DFT results

| crystal | space group | method | result |
|---|---|---|---|
| CaYAu2 | #123 | r2SCAN meta-GGA | unscreened plasma energy of free electrons 5.71 eV; least unscreened plasma energy over polarisations 5.64 eV; lowest plasmon 10.95 eV; plasmonic quality −ε1/ε2 at 633 nm 1.2; sunlight absorbed by an opaque piece 34 %; daylight through a 10 nm film 60 % |
| Rh5Ga6 | #71 | r2SCAN meta-GGA | unscreened plasma energy of free electrons 4.27 eV; least unscreened plasma energy over polarisations 3.35 eV; lowest plasmon 18.83 eV; plasmonic quality −ε1/ε2 at 633 nm 0.26; sunlight absorbed by an opaque piece 44 %; daylight through a 10 nm film 32 % |
| Eu3Pt7B2 | #166 | r2SCAN meta-GGA | unscreened plasma energy of free electrons 2.70 eV; least unscreened plasma energy over polarisations 2.12 eV; plasmonic quality −ε1/ε2 at 633 nm 0.41; sunlight absorbed by an opaque piece 40 %; daylight through a 10 nm film 28 %; mean interband ε2 from 800 to 2500 nm 45 |
| CaAu8In2 | #12 | r2SCAN meta-GGA | unscreened plasma energy of free electrons 5.66 eV; least unscreened plasma energy over polarisations 5.01 eV; plasmonic quality −ε1/ε2 at 633 nm 1.2; sunlight absorbed by an opaque piece 23 %; daylight through a 10 nm film 25 %; width of hyperbolic range 0.00 eV |
| MgAg12Al6 | #148 | r2SCAN meta-GGA | unscreened plasma energy of free electrons 5.56 eV; least unscreened plasma energy over polarisations 5.34 eV; lowest plasmon 9.32 eV; plasmonic quality −ε1/ε2 at 633 nm 0.85; sunlight absorbed by an opaque piece 24 %; daylight through a 10 nm film 23 % |
| SmAuGe | #186 | r2SCAN meta-GGA | unscreened plasma energy of free electrons 1.64 eV; least unscreened plasma energy over polarisations 1.20 eV; lowest plasmon 14.06 eV; plasmonic quality −ε1/ε2 at 633 nm 0.21; sunlight absorbed by an opaque piece 44 %; daylight through a 10 nm film 20 % |
| ScPd2Zn9 | #166 | r2SCAN meta-GGA | unscreened plasma energy of free electrons 3.38 eV; least unscreened plasma energy over polarisations 2.63 eV; lowest plasmon 13.04 eV; plasmonic quality −ε1/ε2 at 633 nm 0.08; sunlight absorbed by an opaque piece 38 %; daylight through a 10 nm film 20 % |
| MgZr2Ga2 | #127 | r2SCAN meta-GGA | unscreened plasma energy of free electrons 2.01 eV; least unscreened plasma energy over polarisations 1.94 eV; lowest plasmon 15.20 eV; plasmonic quality −ε1/ε2 at 633 nm 0.12; sunlight absorbed by an opaque piece 45 %; daylight through a 10 nm film 26 % |
| Hf2Be17 | #166 | r2SCAN meta-GGA | unscreened plasma energy of free electrons 4.28 eV; lowest plasmon 19.14 eV; sunlight absorbed by an opaque piece 44 %; daylight through a 10 nm film 24 %; width of hyperbolic range 0.00 eV; mean interband ε2 from 800 to 2500 nm 30 |
| Ta6CoGa2 | #189 | r2SCAN meta-GGA | unscreened plasma energy of free electrons 3.64 eV; least unscreened plasma energy over polarisations 2.02 eV; lowest plasmon 20.42 eV; sunlight absorbed by an opaque piece 42 %; daylight through a 10 nm film 20 %; width of hyperbolic range 0.00 eV |
| TiNb5 | #12 | r2SCAN meta-GGA | unscreened plasma energy of free electrons 5.33 eV; least unscreened plasma energy over polarisations 4.90 eV; lowest plasmon 10.48 eV; plasmonic quality −ε1/ε2 at 633 nm 0.31; sunlight absorbed by an opaque piece 30 %; daylight through a 10 nm film 25 % |
| CrIr8 | #139 | r2SCAN meta-GGA | unscreened plasma energy of free electrons 7.21 eV; least unscreened plasma energy over polarisations 6.98 eV; plasmonic quality −ε1/ε2 at 633 nm 0.30; sunlight absorbed by an opaque piece 24 %; daylight through a 10 nm film 9 %; width of hyperbolic range 0.00 eV |
| AgPdPt2O6 | Cmmm | r2SCAN meta-GGA | unscreened plasma energy of free electrons 1.91 eV; least unscreened plasma energy over polarisations 1.73 eV; lowest plasmon 8.74 eV; interband onset 0.41 eV; sunlight absorbed by an opaque piece 68 %; daylight through a 10 nm film 41 % |
| Y2ZrPd9 | P4/mmm | r2SCAN meta-GGA | unscreened plasma energy of free electrons 4.11 eV; lowest plasmon 9.37 eV; sunlight absorbed by an opaque piece 49 %; daylight through a 10 nm film 12 %; width of hyperbolic range 0.00 eV; mean interband ε2 from 800 to 2500 nm 5.3 |
| CaY2Cu | #123 | r2SCAN meta-GGA | unscreened plasma energy of free electrons 2.92 eV; least unscreened plasma energy over polarisations 2.78 eV; lowest plasmon 11.25 eV; plasmonic quality −ε1/ε2 at 633 nm 0.52; sunlight absorbed by an opaque piece 41 %; daylight through a 10 nm film 40 % |
| Y2NiPd | #11 | r2SCAN meta-GGA | unscreened plasma energy of free electrons 3.60 eV; least unscreened plasma energy over polarisations 2.88 eV; lowest plasmon 11.83 eV; plasmonic quality −ε1/ε2 at 633 nm 0.12; sunlight absorbed by an opaque piece 42 %; daylight through a 10 nm film 28 % |
| LaMgCdGe2 | I-4m2 | r2SCAN meta-GGA | unscreened plasma energy of free electrons 4.77 eV; least unscreened plasma energy over polarisations 3.70 eV; lowest plasmon 13.16 eV; sunlight absorbed by an opaque piece 44 %; daylight through a 10 nm film 24 %; width of hyperbolic range 0.04 eV |
| Nb6MnAl2 | #189 | r2SCAN meta-GGA | unscreened plasma energy of free electrons 3.75 eV; least unscreened plasma energy over polarisations 2.33 eV; lowest plasmon 19.36 eV; sunlight absorbed by an opaque piece 40 %; daylight through a 10 nm film 17 %; width of hyperbolic range 0.00 eV |
| Ag2MgCl5 | #12 | r²SCAN+rVV10 | unscreened plasma energy of free electrons 2.32 eV; least unscreened plasma energy over polarisations 0.28 eV; lowest plasmon 1.94 eV; interband onset 0.60 eV; width of clear window above plasmon 2.88 eV; sunlight absorbed by an opaque piece 77 % |
| Ca4Pd3Ge | #25 | r2SCAN meta-GGA | unscreened plasma energy of free electrons 3.24 eV; least unscreened plasma energy over polarisations 1.60 eV; lowest plasmon 10.49 eV; plasmonic quality −ε1/ε2 at 633 nm 0.15; sunlight absorbed by an opaque piece 46 %; daylight through a 10 nm film 35 % |
| SrPt5Ga3 | #63 | r2SCAN meta-GGA | unscreened plasma energy of free electrons 3.51 eV; least unscreened plasma energy over polarisations 2.97 eV; lowest plasmon 13.45 eV; plasmonic quality −ε1/ε2 at 633 nm 0.21; sunlight absorbed by an opaque piece 39 %; daylight through a 10 nm film 27 % |
| HfTiPt6 | #123 | r2SCAN meta-GGA | unscreened plasma energy of free electrons 1.92 eV; least unscreened plasma energy over polarisations 1.87 eV; sunlight absorbed by an opaque piece 42 %; daylight through a 10 nm film 9 %; width of hyperbolic range 0.00 eV; mean interband ε2 from 800 to 2500 nm 24 |
| EuCu4P3 | #123 | r2SCAN meta-GGA | unscreened plasma energy of free electrons 3.74 eV; least unscreened plasma energy over polarisations 3.64 eV; lowest plasmon 17.19 eV; sunlight absorbed by an opaque piece 55 %; daylight through a 10 nm film 41 %; width of hyperbolic range 0.00 eV |
| Ba2YPtO6 | Fm-3m | r2SCAN meta-GGA | unscreened plasma energy of free electrons 1.59 eV; lowest plasmon 0.82 eV; width of clear window above plasmon 0.60 eV; sunlight absorbed by an opaque piece 84 %; daylight through a 10 nm film 91 %; mean interband ε2 from 800 to 2500 nm 0.65 |